{"compound": "P6/mmm MgB2(0001) on a P-6m2 InSe(0001) substrate", "method": "r2SCAN+rVV10", "shortest distance across [Å]": 2.44, "interface dipole [eV]": -1.01}
{"compound": "Fd-3m Gd2Ti2O7(100)/C2/c BiVO4(010) stack", "method": "r2SCAN+rVV10 with HSE06 band edges", "remark": "4f levels left out", "valence offset (film less substrate) [eV]": -1.45, "conduction offset (film less substrate) [eV]": -0.0955}
{"compound": "Pm-3m KZnF3(110) on Fd-3m Si(110), fit 3", "method": "r2SCAN+rVV10", "work of separation [J/m²]": 1.66, "shortest distance across [Å]": 1.66, "interface dipole [eV]": 0.222}
{"compound": "Pt(001) on Ta2O5(110) (B-type pentoxide structure)", "method": "r2SCAN+rVV10", "remark": "this method failed a lab check: a work of adhesion's change between two substrates", "work of separation [J/m²]": 1.18, "work of adhesion (at most twice the metal's surface energy) [J/m²]": 1.18, "contact angle [degrees]": 122}
{"compound": "R-3m Sb(0001) contact on P-3m1 CaMg2Bi2(0001)", "method": "r2SCAN+rVV10 with HSE06 band edges", "remark": "this method failed a lab check: a barrier's change between two metals on one substrate", "electron barrier [eV]": 1.04}
{"compound": "P-4m2 HgCdTe2(100) [zincblende (110)]/P4/nmm BiOCl(001) stack", "method": "r2SCAN+rVV10 with HSE06 band edges", "valence offset (film less substrate) [eV]": 2.93, "conduction offset (film less substrate) [eV]": -0.00348}
{"compound": "R-3m Bi2Se3(0001) on an I4/mmm KrF2(211) substrate", "method": "r2SCAN+rVV10", "work of separation [J/m²]": 0.0889, "shortest distance across [Å]": 2.94, "interface dipole [eV]": -0.245}
{"compound": "Fm-3m Al(100) on P42/mnm Ti2N(111)", "method": "r2SCAN+rVV10", "work of separation [J/m²]": 3.44, "shortest distance across [Å]": 1.99, "contact potential [eV]": -0.0108}
{"compound": "Cmc21 Si2N2O(110) on P-3m1 TiS2(0001)", "method": "r2SCAN+rVV10 with HSE06 band edges", "valence offset (film less substrate) [eV]": -1.48, "conduction offset (film less substrate) [eV]": 4.56}
{"compound": "Pm-3n Nb3Pt(111) on a Fm-3m Co(111) substrate", "method": "r2SCAN+rVV10", "work of separation [J/m²]": 4.07, "shortest distance across [Å]": 2.40, "contact potential [eV]": -1.28}
{"compound": "bismuth copper oxytelluride", "space_group": "P4/nmm, No. 129", "method": "PBEsol", "bulk modulus [GPa]": 78}
{"compound": "Pm-3m ScPt3(111) on a Fm-3m Cu(111) substrate, coincidence cell 4", "method": "r2SCAN+rVV10", "work of separation [J/m²]": 3.56, "shortest distance across [Å]": 2.44, "contact potential [eV]": -0.131}
{"compound": "F-43m AlAs(110)/Ia-3 Mg3P2(110) stack", "method": "r2SCAN+rVV10 with HSE06 band edges", "valence offset (film less substrate) [eV]": 0.867, "conduction offset (film less substrate) [eV]": 0.615}
{"compound": "R-3m TlSbTe2(10-14)/Pm-3m CsPbCl3(110) stack", "method": "r2SCAN+rVV10 with HSE06 band edges", "valence offset (film less substrate) [eV]": 0.713, "conduction offset (film less substrate) [eV]": -0.728}
{"compound": "I4/mcm RbN3(112) on a C2/m Ga2O3(100) substrate", "method": "r2SCAN+rVV10", "work of separation [J/m²]": 0.681, "shortest distance across [Å]": 2.13, "interface dipole [eV]": -1.86}
{"compound": "F-43m GaAs(100)/Cmc21 SrBi2Ta2O9(100) stack", "method": "r2SCAN+rVV10 with HSE06 band edges", "valence offset (film less substrate) [eV]": 2.93, "conduction offset (film less substrate) [eV]": 0.503}
{"compound": "I4/mmm TaNi2(112) on Fm-3m TiC(100), fit 2", "method": "r2SCAN+rVV10", "work of separation [J/m²]": 4.59, "shortest distance across [Å]": 1.88, "contact potential [eV]": -0.792}
{"compound": "Pm-3n Nb3Ge(100) on Cmcm Ca3VN3(100)", "method": "r2SCAN+rVV10 with HSE06 band edges", "remark": "this method failed a lab check: a barrier's change between two metals on one substrate", "electron barrier [eV]": 0.894, "hole barrier [eV]": 1.01}
{"compound": "P4/mmm TiAlN2(001) [rock salt (100)] contact on Fm-3m MgO(100)", "method": "r2SCAN+rVV10 with HSE06 band edges", "remark": "this method failed a lab check: a barrier's change between two metals on one substrate", "electron barrier [eV]": 0.589, "hole barrier [eV]": 6.10}
{"compound": "P-3m1 Ta2C(01-11) on C2/c PrNbO4(010)", "method": "r2SCAN+rVV10 with HSE06 band edges", "remark": "this method failed a lab check: a barrier's change between two metals on one substrate; 4f levels left out", "electron barrier [eV]": 0.737, "hole barrier [eV]": 4.50}
{"compound": "Pm-3m SrTiO3(100) on a Fm-3m SrSe(100) substrate", "method": "r2SCAN+rVV10", "work of separation [J/m²]": 0.662, "shortest distance across [Å]": 2.54, "interface dipole [eV]": 0.222}
{"compound": "InP–InGaP (87.5% In) heterointerface grown on InP(110)", "method": "HSE06 + spin-orbit coupling", "electron barrier from the first layer into the second [eV]": -0.0314, "hole barrier from the first layer into the second [eV]": -0.0393, "calculated first layer's gap [eV]": 1.38, "calculated second layer's gap [eV]": 1.31}
{"compound": "P63/mmc Zr2N2S(0001) on a Fd-3m Ge(111) substrate", "method": "r2SCAN+rVV10", "work of separation [J/m²]": 0.823, "shortest distance across [Å]": 2.02, "interface dipole [eV]": -0.353}
{"compound": "Fd-3m Si(100)/Fm-3m LiF(100) stack", "method": "r2SCAN+rVV10 with HSE06 band edges", "valence offset (film less substrate) [eV]": 5.03, "conduction offset (film less substrate) [eV]": -5.70}